Calculated properties

| formula | symmetry | theory | enthalpy of formation [eV/atom] |
|---|---|---|---|
| Ti4TaPd3 | Pmmm | r²SCAN | -0.4 |